First-principles data

Sb4AsSe7 (P-3m1) by r2SCAN, from the Fermi surface => mean plasma frequency 2.20 eV